DFT results

DFT (PBEsol) gives PbGeSSe (Pmc21, no. 26) (-1.5% equibiaxial strain in (010)) a total energy per atom referenced to zero strain of 2.577 meV per atom, a mean in-plane normal stress in the tension-positive convention of -1.119 GPa and a directional harmonic mean hole mass ⟨1/mh*⟩⁻¹ of 2.824 m_e.
DFT (PBEsol) predicts that ScBN2 (P3m1, no. 156) (under an applied pressure of 4 GPa) has a frequency of the lowest Γ-point optical mode (negative values denote imaginary frequencies) of 189.6 cm-1 and an orientationally averaged electronic relative permittivity εr,∞ of 7.905.
DFT (PBE) predicts that Pb3SSeTe (I4mm, no. 107) has an electron effective mass m* of 1.12 m_e.
DFT (PBEsol) predicts that RuCoSi2Sb2 (R3m) (+1% biaxial strain in the (0001) plane) has an average DOS within approximately ±0.2 eV of the Fermi level of 0.322 states/eV per atom, a total energy per atom referenced to zero strain of 1.098 meV per atom and a mean in-plane normal stress in the tension-positive convention of 1.015 GPa.
PET-MAD-S 1.6 (machine-learned potential) predicts that ordered TiSi0.5Ge0.5 (C2/m, no. 12) (+1% equibiaxial strain in (001)) has a frequency of the lowest Γ-point optical mode (negative values denote imaginary frequencies) of 41.07 cm-1.
PET-MAD-S 1.6 (machine-learned potential) gives SnGe (P63mc) a volume per atom of 29.1 Å³/atom.
DFT (PBE) predicts that Li2AgAlN2 (Pmn21, no. 31) has a volume per atom of 10.7 Å³/atom.
DFT-LDA gives ordered ZnTe0.75Se0.25 (Pm-3m, no. 221) a volume per atom of 20.9 Å³/atom.
DFT (PBE) gives face-centered cubic lanthanum a vt (polycrystal) of 1.522 km/s and a Debye temperature derived from elastic moduli of 151.4 K. Measurements on it find a Debye temperature of 142 K (β, low temperature limit). Measurements on La (P63/mmc) find a transverse speed of sound of 1.51 km/s.
PW91 gives Sr2HfMnO6 (P4/mmm) (remark: not the ground state) a magnetic moment per atom of 0.30 Bohr magnetons per atom.
DFT (PBE) predicts that CSiO4 (C2, no. 5) has a volume per atom of 11.0 Å³/atom.
MACE-MPA-0 (machine-learned potential) predicts that ordered Sn0.5Si0.5O2 (Cmmm, no. 65) (-1.5% equibiaxial strain in (010)) has a total energy per atom referenced to zero strain of 10.28 meV per atom and a mean in-plane normal stress in the tension-positive convention of -11.09 GPa.
DFT (PBE) predicts that YAl3O6 (R3, no. 146) (remark: doubtful) has a directional harmonic mean hole mass ⟨1/mh*⟩⁻¹ of 1.067 m_e.
DFT (PBE) gives TaSiC2 (Pmm2, no. 25) (remark: doubtful: it includes the strain energy of another functional's geometry) an E_f of 0.44 eV/atom.
r2SCAN meta-GGA gives ScAl3N4 (Pmm2) (on the lattice of GaAl3N4) (remark: without LO-TO splitting) a highest-frequency Γ mode without LO–TO splitting of 817 cm-1.
SevenNet-0 (machine-learned potential) predicts that NaBaTiBiO6 (F-43m, no. 216) (remark: without LO-TO splitting) has a highest-frequency Γ mode without LO–TO splitting of 682 cm-1.
DFT (PBE) predicts that BaCa2PbO (P4/mmm) has a frequency of the lowest Γ-point optical mode (negative values denote imaginary frequencies) of 42.77 cm-1.
PET-OMat-S (machine-learned potential) gives KInSe2 (I-42d) (+2% biaxial strain in the (001) plane) a total energy per atom referenced to zero strain of 2.797 meV per atom and a mean in-plane normal stress in the tension-positive convention of 0.669 GPa.
DFT (PBE) predicts that BaCo4Cu5Ge4 (I4/mcm) has a volume per atom of 14.7 Å³/atom.
HSE06@PBE predicts that ordered K0.25Cs0.75Br0.25I0.25Cl0.5 (P4/mmm, no. 123) (under +4.5% shear between [001] and [100]) has a theoretical minimum direct band gap of 5.115 eV.
r2SCAN meta-GGA predicts that niobium dioxide (I41/amd, no. 141) has an E_f of -2.78 eV/atom. In experiments on NbO2 (I41/a), the formation enthalpy is -2.751 eV/atom (298 K).
vdW-DF-C09 predicts that MoV3O8 (Cm, no. 8) has an average DOS within approximately ±0.4 eV of the Fermi level of 0.415 states/eV per atom.
DFT (PBE) predicts that Lu3Mn3Ga2Si (P-6, no. 174) (spins antiparallel between neighbouring (0001) planes) has an average DOS within approximately ±0.4 eV of the Fermi level of 0.930 states/eV per atom and a highest spin moment of any atom of 2.683 μ_B.
PET-MAD-S 1.6 (machine-learned potential) gives YSc4N5 (I4/m) (+1% biaxial strain in the (110) plane) a frequency of the lowest Γ-point optical mode (negative values denote imaginary frequencies) of 197.5 cm-1.